Simulation summary

low-density a-InGaZnO4 model with ρ = 5.24 g·cm⁻³, H atom (neighbours Ga at 1.56 Å (which has 3 O); nearest O at 2.81 and 2.81 Å) at interstitial H (charge -1; as H on metal; nearest metals Ga at 1.6 Å, Zn at 3.1 Å, Zn at 3.2 Å, Ga at 3.2 Å and Zn at 3.3 Å) by r²SCAN (remark: such values missed their lab check, which had only other elements; a learned potential made the glass; usually not the lowest form at this charge) => quadrupole coupling C_Q of ²H 0.075 MHz, field-gradient asymmetry η 0.03